HISS run on Ag5LaZn7 in C2, neutral V_Zn defect (next to 5 Ag, 2 La and 5 Zn), 26 atoms/cell finished: density of states within about 0.4 eV of the Fermi energy = 0.353 states/eV per atom
DFT (PBEsol) run on Nb3S6V in P6322, Cr_V defect, 1 out of 4 finished: density of states within about 0.4 eV of the Fermi energy = 0.197 states/eV per atom, electron spin polarization in an energy window around EF = 53.64 %, total magnetization of the cell = 9.058 μB, maximum spin magnetic moment on a single atom = 2.565 μB
HSE12s run on Ge3La2Pd4Si in P-4m2, neutral V_Pd defect (site 1 of 3), 30 atoms/cell finished: density of states within about 0.4 eV of the Fermi energy = 0.445 states/eV per atom
TM run on Ge2IrNiSi2 in R-3m, Bi_Ge defect, 1 out of 8 finished: density of states within about 0.4 eV of the Fermi energy = 0.311 states/eV per atom